Simulation summary

| Crystal | Space group | Case | Theory | Remark | Result |
|---|---|---|---|---|---|
| Ba2Si3Ge | P-1 | - | SevenNet-0 (machine-learned potential) | - | compression modulus 40 GPa |
| D022 TiAl₃ | - | -0.8% axial strain in the [110] direction | PET-OMat-S (machine-learned potential) | without LO-TO splitting | ω_max(Γ) 352 cm⁻¹ |
| wurtzite SiGe | P63mc | - | DFT (PBEsol) | - | VRH shear modulus G 57.03 GPa; Hill Young's modulus EH 138.7 GPa; ΔE (vs. P3m1 phase) -0.43 meV per atom; ν (Hill average) 0.216; hardness (Vickers, empirical estimate) 8.611 GPa |
| HfMo2N3 | P-6m2 | +1.2% biaxial strain in the (0001) plane | DFT (r2SCAN) | - | volume per atom 10.8 A^3/atom |
| WMoS₄ | - | two-dimensional structure, uniaxial strain of +1.5% parallel to the shortest primitive vector | hybrid DFT (HSE06) | - | conduction band minimum below the vacuum level 4.11 eV |
| Ba₂CaOsO₆ | Fm-3m, #225 | at p = 3 GPa | DFT (LDA) | - | average DOS within approximately ±0.2 eV of the Fermi level 0.650 states/eV per atom; spin polarization P close to the Fermi level 26.04 %; max. atomic spin moment ms 0.510 Bohr magnetons |
| Si₃C₂Sn | I-4m2, #119 | - | DFT (PBEsol) | doubtful: it includes the strain energy of another functional's geometry | formation energy from the elements 0.15 eV/atom |
| MnFeIrNi₅ | Pmm2, #25 | - | DFT (PBEsol) | - | ρ 11.04 g/cm^3; avg. NN distance rNN 2.473 Å; lattice parameter along the a axis 3.548 Å; cell parameter along the b axis 3.592 Å; cell length c 7.039 Å; average of the 12 shortest interatomic distances from the Ir site 2.537 Å |